HSE06 hybrid DFT gives copper replacing silicon in α-quartz silicon dioxide (charge 0, spin 3/2, about C2 symmetry, nucleus: O with 1 Si at 1.63 Å and 1 Cu at 1.79 Å, 1.79 Å from the atom with the most spin, mean of 2 alike) a p-projected spin magnetization within the atom's PAW sphere of 0.362 electrons.